Task: estimate the HSE06 result for neutral interstitial hydrogen in La4Pt in I4/m (25 atoms per supercell, pure elements as reference) (remark: doubtful: it includes the strain energy of another functional's geometry).
Answer: formation enthalpy -0.82 eV

Task: estimate the r2SCAN+D3(BJ) result for a neutral molybdenum vacancy (site 1 of 4) in ordered MoS1.5Se0.5 in R3m (36 atoms per supercell, pure elements as reference).
Answer: formation enthalpy 6.50 eV

Q: What does rVV10 give for a neutral selenium vacancy (next to 2 Mn and 2 V) in VMn2Se3 in Pm (24 atoms per supercell, pure elements as reference)?
A: The formation enthalpy is 3.00 eV.

Q: What does r2SCAN+SOC give for a neutral nitrogen vacancy in ditungsten nitride (W2N) in P6_3/mmc (W-rich case, periodic cell with 24 atoms) (remark: doubtful: it includes the strain energy of another functional's geometry)?
A: The formation enthalpy is 2.63 eV.

Q: What does r2SCAN+SOC give for a neutral tantalum vacancy (site 2 of 2) in Ta3Mo5 in P4/mmm (Ta-rich case, periodic cell with 32 atoms)?
A: The formation enthalpy is 5.03 eV.

Q: What does PBEsol give for neutral interstitial palladium in Pd3Bi2S2 in I2_13 (28 atoms per supercell, pure elements as reference)?
A: The formation enthalpy is 0.65 eV.

Q: What does r2SCAN give for a neutral indium vacancy in Rh7In in Fm-3m (In-rich case, periodic cell with 32 atoms)?
A: The formation enthalpy is 2.49 eV.

Q: What does PBEsol give for neutral antisite ruthenium on the aluminum sublattice (4-fold site) in RuPtAl4 in R-3m (24 atoms per supercell, pure elements as reference)?
A: The formation enthalpy is 2.17 eV.

Task: estimate the PET-MAD-S 1.6 (machine-learned potential) result for a neutral zirconium vacancy in ZrPt5As in P4/mmm (28 atoms per supercell, pure elements as reference).
Answer: formation enthalpy 4.56 eV

Q: What does PBEsol give for neutral antisite aluminum on the lanthanum sublattice (site 1 of 5) in La14YAl in P4/mmm (32 atoms per supercell, pure elements as reference)?
A: The formation enthalpy is -0.59 eV.

Q: What does MACE-MPA-0 (machine-learned potential) give for a neutral boron vacancy (next to 1 As and 3 P) in B3P2As in P3m1 (24 atoms per supercell, pure elements as reference)?
A: The formation enthalpy is 2.24 eV.

Task: estimate the PBEsol result for neutral antisite scandium on the manganese sublattice in ScMnAlS4 in Imma (28 atoms per supercell, pure elements as reference).
Answer: formation enthalpy -3.49 eV

Q: What does r2SCAN give for a neutral Se vacancy in Cd3ZnSe4 in P-43m (32-atom cell, from the pure elements)?
A: The formation enthalpy is 2.84 eV.

Q: What does SevenNet-0 (machine-learned potential) give for a neutral iodine vacancy in BaSn2F5I in Pmma (36 atoms per supercell, pure elements as reference)?
A: The formation enthalpy is 1.42 eV.

Q: What does HSE06 give for a neutral strontium vacancy in SrYGa in P4/nmm (24 atoms per supercell, pure elements as reference) (remark: doubtful: it includes the strain energy of another functional's geometry)?
A: The formation enthalpy is 2.52 eV.

Q: What does MACE-MPA-0 (machine-learned potential) give for a neutral calcium vacancy in Ca2Rh3PtSn4 in P-4m2 (30 atoms per supercell, pure elements as reference) (remark: doubtful: it relaxed to a cell whose proportions differ from the given one's by over 8%)?
A: The formation enthalpy is 2.95 eV.

Task: estimate the PBEsol+D3 result for a neutral In-on-P antisite (next to 1 Al, 2 Ga and 1 In) in In2GaAlP4 in Pc (32-atom cell, from the pure elements) (remark: doubtful: it includes the strain energy of another functional's geometry).
Answer: formation enthalpy 2.42 eV

Task: estimate the SevenNet-0 (machine-learned potential) result for a neutral selenium vacancy (site 3 of 3) in MgPb4Se5 in C2/m (30 atoms per supercell, pure elements as reference).
Answer: formation enthalpy 1.60 eV

Task: estimate the r2SCAN result for neutral antisite titanium on the germanium sublattice (next to 2 Ge and 8 Mo) in ordered TiMo4Ge1.5Si1.5 in P1 (32 atoms per supercell, pure elements as reference).
Answer: formation enthalpy 0.71 eV

Q: What does r2SCAN+SOC give for a neutral Al interstitial in Ga4Al3As7 in R3 (42-atom cell, from the pure elements) (remark: doubtful: it includes the strain energy of another functional's geometry)?
A: The formation enthalpy is 3.78 eV.

Q: What does r2SCAN+SOC give for a neutral Al-on-Ti antisite (6-fold site) in Ti3Ta2Al2C3 in R-3m (40-atom cell, from the pure elements)?
A: The formation enthalpy is 2.88 eV.

Task: estimate the r2SCAN result for a neutral hafnium vacancy (site 1 of 4) in ordered Hf0.875Zr0.125N in P-1 (32 atoms per supercell, pure elements as reference).
Answer: formation enthalpy 1.41 eV

Q: What does HSE06 give for neutral antisite gallium on the antimony sublattice (site 3 of 4) in InGa4AlSb6 in Cm (36 atoms per supercell, pure elements as reference) (remark: doubtful: it includes the strain energy of another functional's geometry)?
A: The formation enthalpy is 1.85 eV.

Q: What does r2SCAN give for a neutral ytterbium vacancy in cubic Yb4As3 (Yb-rich case, periodic cell with 28 atoms)?
A: The formation enthalpy is 4.46 eV.